Relaxed structures from a DFT study of C at the coincidence interface of Mo(110) with β-Si3N4(0001)

They can include metastable forms and reference structures, such as a clean host or a free molecule. Learned potentials proposed many of the starting structures, and made any amorphous part.

A slab (CMo90N64Si48), relaxed in r2SCAN with the first 43 atoms held:
203
Lattice="0 7.7175 0 -13.6428 0 0 0 0 36.51" pbc="T T F"
N -2.222 1.028 15.489
N -11.529 1.501 15.456
N -6.637 1.457 15.515
Si -1.19 2.458 15.539
N -9.056 4.964 15.523
N -4.761 5.199 15.489
N -13.46 5.405 15.544
Si -8.401 1.648 15.637
Si -4.013 3.615 15.604
N -2.261 3.849 15.639
Si -1.586 5.47 15.646
Si -10.848 7.625 15.613
Si -7.99 6.339 15.655
N -9.079 0.025 15.752
Si -12.052 2.371 16.849
Si -2.784 0.249 16.934
Si -5.623 1.343 16.92
N -0.108 2.521 16.851
Si -5.175 6.053 16.932
N -4.514 7.683 16.855
N -8.998 2.539 17.006
N -4.45 2.666 16.996
N -11.335 4.028 17.02
Si -9.538 4.213 17.011
Si -12.49 5.491 16.966
N -6.906 6.341 17.044
N -11.491 6.929 17.059
N -2.11 6.243 17.164
Mo -10.009 7.399 18.808
Mo -0.08 2.378 18.908
Mo -10.734 2.497 18.911
Mo -8.019 2.453 18.875
Mo -2.741 2.455 18.899
Mo -0.84 5.131 18.929
Mo -3.559 5.167 18.913
Mo -12.633 7.645 18.93
Mo -7.268 7.608 18.887
Mo -5.392 2.706 18.978
Mo -6.336 5.132 18.998
Mo -1.684 7.586 19.049
Mo -4.545 7.692 19.109
Mo -11.815 4.852 19.179
Mo -9.018 5.067 19.243
C -1.425 1.729 6.45
N -9.099 0.02 6.712
N -2.374 4.133 6.706
Si -1.605 5.867 6.682
N -2.147 0.913 6.887
N -11.579 1.417 6.919
N -6.63 1.455 6.901
N -9.118 4.921 6.914
N -4.942 5.295 6.874
Si -10.797 0.037 7.149
Si -8.211 1.467 7.15
Si -0.872 3.446 7.143
Si -3.993 4.022 7.124
N -0.015 4.928 7.06
Si -8.272 6.258 7.157
N -4.585 0.056 8.248
Si -5.616 1.49 8.242
Si -5.329 6.151 8.243
Si -12.059 2.249 8.303
N -4.456 2.848 8.31
N -11.354 3.856 8.291
Si -9.613 4.065 8.273
Si -12.455 5.201 8.307
N -11.381 6.653 8.329
Si -2.868 0.166 8.379
N -8.919 2.427 8.367
N -7.093 6.388 8.384
N -2.036 6.399 8.383
N -0.158 2.569 8.452
N -2.261 3.908 9.732
N -9.119 0.007 9.764
N -2.306 1.076 9.767
N -11.638 1.396 9.793
N -6.59 1.511 9.77
Si -8.358 1.627 9.833
Si -1.231 2.471 9.804
Si -4.033 3.717 9.793
N -9.098 4.871 9.791
N -4.833 5.297 9.756
N -13.399 5.355 9.802
Si -1.521 5.525 9.777
Si -8.068 6.295 9.846
Si -10.892 7.53 9.827
N -4.563 0.026 11.204
Si -2.804 0.212 11.215
Si -5.604 1.452 11.203
Si -12.12 2.271 11.209
N -0.243 2.43 11.237
N -4.533 2.856 11.22
N -11.394 3.876 11.227
Si -9.632 4.064 11.233
Si -12.433 5.299 11.243
Si -5.289 6.136 11.207
N -2.035 6.342 11.245
N -8.873 2.468 11.259
N -7.06 6.31 11.26
N -11.358 6.699 11.27
N -11.607 1.436 12.646
N -4.805 5.269 12.646
N -9.085 0.026 12.725
N -2.285 1.039 12.655
N -6.598 1.476 12.653
Si -8.362 1.636 12.71
Si -1.233 2.456 12.667
Si -4.031 3.683 12.679
N -2.274 3.875 12.675
N -9.101 4.907 12.673
N -13.427 5.349 12.687
Si -1.556 5.485 12.697
Si -8.043 6.319 12.719
Si -10.844 7.566 12.706
N -4.564 0.004 14.111
Si -2.803 0.188 14.085
Si -5.607 1.43 14.089
Si -12.1 2.323 14.054
N -8.864 2.482 14.148
N -0.221 2.457 14.075
N -4.523 2.817 14.112
N -11.382 3.932 14.139
Si -9.606 4.089 14.127
Si -12.43 5.352 14.122
Si -5.282 6.107 14.096
N -7.041 6.314 14.151
N -2.071 6.305 14.155
N -11.357 6.753 14.163
Mo -11.742 1.156 21.086
Mo -9.005 1.2 21.11
Mo -1.759 3.774 21.105
Mo -13.569 6.316 21.148
Mo -6.295 1.239 21.184
Mo -3.563 1.243 21.162
Mo -0.848 1.192 21.208
Mo -12.669 3.708 21.193
Mo -7.19 3.768 21.232
Mo -4.475 3.812 21.184
Mo -10.841 6.345 21.19
Mo -2.662 6.337 21.179
Mo -8.094 6.412 21.232
Mo -5.404 6.359 21.187
Mo -9.903 3.724 21.252
Mo -13.574 2.462 23.394
Mo -10.841 2.465 23.404
Mo -8.107 2.476 23.422
Mo -5.374 2.49 23.407
Mo -2.657 2.495 23.402
Mo -0.836 5.048 23.394
Mo -11.76 5.051 23.41
Mo -9.03 5.06 23.431
Mo -6.3 5.056 23.419
Mo -3.565 5.064 23.401
Mo -12.656 7.615 23.406
Mo -9.944 7.633 23.399
Mo -7.206 7.639 23.4
Mo -4.474 7.637 23.413
Mo -1.748 7.629 23.392
Mo -11.755 1.192 25.629
Mo -9.024 1.196 25.642
Mo -6.295 1.201 25.641
Mo -3.563 1.199 25.63
Mo -0.837 1.196 25.624
Mo -12.662 3.765 25.632
Mo -9.936 3.766 25.634
Mo -7.203 3.77 25.643
Mo -4.474 3.773 25.641
Mo -1.746 3.768 25.627
Mo -13.575 6.34 25.63
Mo -10.844 6.342 25.643
Mo -8.117 6.346 25.645
Mo -5.384 6.35 25.639
Mo -2.654 6.342 25.633
Mo -13.573 2.48 27.871
Mo -10.845 2.484 27.879
Mo -8.118 2.482 27.88
Mo -5.383 2.481 27.879
Mo -2.655 2.48 27.873
Mo -11.756 5.053 27.874
Mo -9.024 5.057 27.882
Mo -6.295 5.054 27.88
Mo -3.566 5.053 27.875
Mo -0.838 5.053 27.875
Mo -12.665 7.627 27.875
Mo -9.938 7.627 27.878
Mo -7.205 7.629 27.881
Mo -4.477 7.625 27.877
Mo -1.749 7.626 27.874
Mo -11.758 1.196 30.003
Mo -9.027 1.197 30.006
Mo -6.295 1.194 30.003
Mo -3.563 1.196 30.005
Mo -0.839 1.197 30.003
Mo -12.662 3.769 30.005
Mo -9.939 3.767 30.005
Mo -7.204 3.769 30.004
Mo -4.472 3.768 30.003
Mo -1.744 3.768 29.999
Mo -13.574 6.339 30.002
Mo -10.845 6.343 30.007
Mo -8.119 6.339 30.005
Mo -5.385 6.341 30.004
Mo -2.657 6.342 30.001

A slab (CMo90N64Si48), relaxed in r2SCAN with the first 43 atoms held:
203
Lattice="0 7.7175 0 -13.6428 0 0 0 0 36.51" pbc="T T F"
N -2.222 1.028 15.489
N -11.529 1.501 15.456
N -6.637 1.457 15.515
Si -1.19 2.458 15.539
N -9.056 4.964 15.523
N -4.761 5.199 15.489
N -13.46 5.405 15.544
Si -8.401 1.648 15.637
Si -4.013 3.615 15.604
N -2.261 3.849 15.639
Si -1.586 5.47 15.646
Si -10.848 7.625 15.613
Si -7.99 6.339 15.655
N -9.079 0.025 15.752
Si -12.052 2.371 16.849
Si -2.784 0.249 16.934
Si -5.623 1.343 16.92
N -0.108 2.521 16.851
Si -5.175 6.053 16.932
N -4.514 7.683 16.855
N -8.998 2.539 17.006
N -4.45 2.666 16.996
N -11.335 4.028 17.02
Si -9.538 4.213 17.011
Si -12.49 5.491 16.966
N -6.906 6.341 17.044
N -11.491 6.929 17.059
N -2.11 6.243 17.164
Mo -10.009 7.399 18.808
Mo -0.08 2.378 18.908
Mo -10.734 2.497 18.911
Mo -8.019 2.453 18.875
Mo -2.741 2.455 18.899
Mo -0.84 5.131 18.929
Mo -3.559 5.167 18.913
Mo -12.633 7.645 18.93
Mo -7.268 7.608 18.887
Mo -5.392 2.706 18.978
Mo -6.336 5.132 18.998
Mo -1.684 7.586 19.049
Mo -4.545 7.692 19.109
Mo -11.815 4.852 19.179
Mo -9.018 5.067 19.243
N -2.411 3.795 6.497
N -9.098 0.029 6.713
N -1.874 0.229 6.808
N -11.558 1.438 6.895
N -6.64 1.445 6.904
N -9.151 4.947 6.908
N -4.887 5.223 6.893
Si -10.787 0.058 7.145
Si -8.218 1.483 7.145
Si -3.953 3.921 7.079
N -0.086 5.213 7.13
Si -8.269 6.264 7.151
Si -1.349 6.431 7.174
Si -0.992 3.717 7.252
N -4.593 0.026 8.237
Si -5.609 1.452 8.237
Si -12.1 2.283 8.24
Si -5.3 6.111 8.231
Si -2.848 0.13 8.269
N -0.217 2.624 8.313
N -4.47 2.808 8.323
N -11.4 3.899 8.256
Si -9.632 4.082 8.263
N -11.387 6.699 8.35
N -8.932 2.447 8.364
Si -12.441 5.278 8.379
N -7.088 6.366 8.372
N -2.233 6.223 8.601
N -2.277 1.004 9.722
Si -1.247 2.401 9.744
N -2.271 3.824 9.749
N -9.125 0.025 9.761
N -11.676 1.431 9.754
N -6.597 1.494 9.77
Si -8.353 1.641 9.827
Si -4.068 3.679 9.782
N -9.121 4.884 9.785
N -4.857 5.258 9.766
N -13.419 5.354 9.848
Si -8.071 6.301 9.833
Si -10.896 7.574 9.832
Si -1.565 5.426 9.914
N -4.567 0.004 11.195
Si -2.807 0.184 11.187
Si -5.607 1.429 11.199
Si -12.132 2.286 11.191
N -0.251 2.417 11.191
N -4.537 2.831 11.229
N -11.397 3.889 11.229
Si -9.633 4.071 11.232
Si -5.298 6.115 11.2
N -8.873 2.477 11.257
Si -12.431 5.311 11.273
N -7.071 6.307 11.256
N -2.06 6.304 11.318
N -11.371 6.725 11.268
N -2.283 1.023 12.634
N -11.609 1.448 12.632
Si -1.236 2.44 12.641
N -4.817 5.254 12.648
N -9.09 0.032 12.725
N -6.601 1.466 12.653
Si -8.361 1.639 12.706
Si -4.037 3.67 12.676
N -2.274 3.861 12.685
N -9.107 4.912 12.673
N -13.426 5.346 12.71
Si -1.56 5.468 12.747
Si -8.046 6.323 12.715
Si -10.847 7.578 12.707
Si -12.103 2.324 14.05
N -4.564 0 14.109
Si -2.805 0.191 14.077
Si -5.608 1.426 14.087
N -0.224 2.45 14.062
N -8.862 2.483 14.148
N -4.523 2.81 14.117
N -11.38 3.932 14.145
Si -9.604 4.088 14.126
Si -12.423 5.352 14.133
Si -5.284 6.102 14.091
N -7.044 6.314 14.151
N -2.078 6.306 14.178
N -11.358 6.758 14.162
Mo -11.742 1.157 21.088
Mo -9.008 1.2 21.117
Mo -1.756 3.775 21.103
Mo -13.564 6.317 21.148
Mo -6.299 1.243 21.181
Mo -3.56 1.246 21.159
Mo -0.843 1.193 21.208
Mo -12.664 3.709 21.198
Mo -7.193 3.769 21.233
Mo -4.474 3.813 21.18
Mo -10.841 6.344 21.196
Mo -2.659 6.339 21.179
Mo -8.096 6.412 21.232
Mo -5.406 6.36 21.184
Mo -9.904 3.724 21.254
Mo -13.566 2.462 23.399
Mo -10.839 2.466 23.422
Mo -8.11 2.479 23.428
Mo -5.374 2.491 23.4
Mo -2.652 2.495 23.397
Mo -11.754 5.049 23.418
Mo -9.033 5.06 23.438
Mo -6.301 5.058 23.415
Mo -3.565 5.066 23.393
Mo -0.831 5.052 23.393
Mo -12.646 7.62 23.413
Mo -9.945 7.636 23.403
Mo -7.207 7.64 23.401
Mo -4.478 7.645 23.399
Mo -1.744 7.633 23.382
Mo -6.291 1.202 25.635
Mo -3.56 1.204 25.619
Mo -0.823 1.205 25.636
Mo -7.2 3.763 25.64
Mo -4.474 3.778 25.631
Mo -1.747 3.763 25.607
Mo -8.115 6.341 25.644
Mo -13.561 6.356 25.615
Mo -5.386 6.351 25.629
Mo -2.673 6.372 25.593
Mo -11.748 1.195 25.654
Mo -9.027 1.187 25.653
Mo -12.656 3.765 25.651
Mo -9.937 3.764 25.658
Mo -10.839 6.332 25.663
Mo -0.94 5.137 27.717
Mo -10.82 2.459 27.913
Mo -8.098 2.459 27.874
Mo -5.372 2.48 27.874
Mo -2.647 2.494 27.879
Mo -9 5.042 27.884
Mo -6.288 5.051 27.871
Mo -3.587 5.066 27.857
Mo -12.649 7.608 27.894
Mo -9.921 7.59 27.892
Mo -7.191 7.623 27.877
Mo -4.468 7.637 27.864
Mo -1.741 7.673 27.877
Mo -13.551 2.505 27.956
Mo -11.758 5.018 27.955
C -13.452 4.328 29.227
Mo -11.725 1.088 30.028
Mo -9 1.157 30.038
Mo -6.265 1.181 30.006
Mo -3.546 1.22 30.017
Mo -9.835 3.745 30.027
Mo -7.144 3.762 30.018
Mo -4.483 3.781 30.007
Mo -1.728 3.757 29.969
Mo -13.551 6.329 29.975
Mo -8.086 6.325 30.01
Mo -5.36 6.36 30.014
Mo -2.661 6.368 29.984
Mo -0.822 1.188 30.075
Mo -10.781 6.272 30.087
Mo -12.298 3.493 30.549
